Rh3Ir2Pd in P4/mmm | r2SCAN (remark: metallic, and in good metals electrons carry most of the heat) | B/G: 1.87 | longitudinal elastic wave velocity (v<sub>l</sub>): 5.58 km/s | shear-wave speed c<sub>s</sub>: 3.12 km/s | average speed of sound: 3.47 km/s | Debye characteristic temperature: 428 K | theoretical minimum κ<sub>L</sub>: 1.1 W/(m K)